r2SCAN run on La-Co compound La2Co in #12, (4 0 -1)-oriented surface, treated as non-magnetic finished: surface energy per unit area = 0.64 J/m^2